Calculated properties

FeCr3Li3O8 (space group P-1, No. 2) by DFT-r2SCAN → net magnetization 0.19 μB/atom
PdPtFe2 (space group Pmm2, No. 25), lattice fixed to that of Fe2PtNi by DFT (LDA) → net magnetization 1.50 μB/atom
Mn3K2Rb2O5 (space group P-1, No. 2) by DFT-r2SCAN → net magnetization 0.00 μB/atom
FeYB2 (space group Pnma, No. 62) by DFT-PBE → net magnetization 0.25 μB/atom
Fe5Y (space group P6/mmm, No. 191) by DFT-PBEsol → net magnetization 1.50 μB/atom
VWS4 (space group P-6m2, No. 187), (0001) plane strained biaxially by -1% by PBE+D3(BJ) → net magnetization 0.12 μB/atom
Cu11Ag3Co2 (space group P3m1, No. 156), uniaxial strain ε = -2.4% along [0001] by DFT-PBEsol → net magnetization 0.19 μB/atom
spinel cadmium chromite, (001)-layered antiferromagnetic order by DFT-PBE → net magnetization 0.00 μB/atom
Mn3GaN (manganese gallium nitride) (space group Pm-3m, No. 221), (001) plane strained biaxially by +0.5% by DFT-PBE → net magnetization 0.59 μB/atom
VSrBO4 (space group Ccc2, No. 37) by DFT-r2SCAN → net magnetization 0.29 μB/atom
CrOCl (chromium(III) oxychloride), freestanding sheet, ε_biax = +1.6% in plane by RPBE+U → net magnetization 1.00 μB/atom
MnTaC2 (space group Amm2), on the lattice of MnVC2 by DFT-r2SCAN → net magnetization 0.22 μB/atom
CuNiCo (space group Imm2, No. 44), (100) plane strained biaxially by +1.5% by DFT-PBE → net magnetization 0.77 μB/atom
MoVS3Se (space group P3m1), -2.4% biaxial strain in the (0001) plane by DFT (LDA) → net magnetization 0.00 μB/atom
VTi2HfN4 (space group P2/m, No. 10) by AM05 → net magnetization 0.02 μB/atom
FeCo (space group R-3m, No. 166) by DFT-PBEsol → net magnetization 1.93 μB/atom [experiment: FeCo (CuZn type, Pm-3m): saturation moment per atom 2.35 μB (0 K, ordered state)]